Calculated properties

According to optB88-vdW//rev-vdW-DF2, decomposition of surface-bound Rh(cyclo-CCHCHCHCH)(CH₂CHCHCH₂) to adsorbed Rh(CH₂CHCHCH₂) and adsorbed cyclo-CCHCHCHCH on rhodium (100) (remark: the same calculation in rev-vdW-DF2 missed its lab check; an adsorbate's ring lies on the surface, and has nearly left its metal) has an intrinsic activation energy of the surface step, from the adsorbed reactant of 0.83 eV.
According to TASK on r2SCAN geometries, InGaZnO₄ (R3m) containing 1.4×10²¹ cm⁻³ of P_Zn defects (11.1% of Zn sites) (crystal with Ga and Zn in separate layers, periodic array of neutral dopants, at the undoped r2SCAN lattice, site symmetry m, no spin-orbit coupling) (remark: the same calculation in HSE06 missed its lab check; the host is distorted throughout the cell; another form is close in energy, and other methods may prefer it) has a rigid-band blue shift of the absorption edge of the undoped host at the same electron density of 1.265 eV, a rigid-band electron optical effective mass of the undoped host at equal carrier density of 0.476 mₑ and an unscreened plasma frequency ħω_p (rigid-band model of the undoped host, same electron density) of 1.99 eV.
According to r2SCAN ΔSCF on HSE06 geometries, an O atom (bonded to 2 Si at 1.62 to 1.69 Å with an angle of 141°; 3.4 Å from the defect's centre; 1.0 Å into the amorphous SiO2 from the Si0.5Ge0.5/SiO2 interface at the channel's upper face) at a Si dangling bond (backed by two Si and one Ge) (charge -1; 0.2 Å into the Si0.5Ge0.5 from the Si0.5Ge0.5/SiO2 interface at the channel's upper face) in a stack of HfO₂ with an interfacial layer of SiO₂ on Si₀.₅Ge₀.₅(001) strained to match silicon (remark: atoms' shifts narrowly missed their lab check; one small model of the interface; the alloy is an ordered stand-in) has a shift in the oxygen 1s binding energy from its average in the interior of the amorphous SiO₂ on the channel's upper face in the structure without the defect of -1.21 eV.
According to RPBE on r2SCAN geometries, vacancy-mediated migration of germanium in Al₃Ru₂ in I4/mmm (on Al's site, paired with a vacancy of Al) (remark: not checked against measurements; an upper bound; activation energies built on it missed their lab check) has a barrier to migration parallel to the (001) plane of 0.87 eV, an upper bound on the migration barrier for three-dimensional diffusion of 3.08 eV and an energy of the highest solute–vacancy exchange transition state above the lowest-energy solute–vacancy pair of 0.81 eV.